At the r2SCAN on HSE06 geometries level, W at the Al position in wurtzite AlN (q = 0, S = 3/2, approximate Cs symmetry) (remark: the ground state is unsure) shows a summed spin population Σρ(Al) of 0.38 electrons, a summed spin population Σρ(N) of 0.71 electrons and a summed spin population Σρ(W) of 1.91 electrons.